According to r²SCAN, Sr2MnSnO6 (space group I4/m) (remark: doubtful) has an electron effective mass of 0.69 electron masses.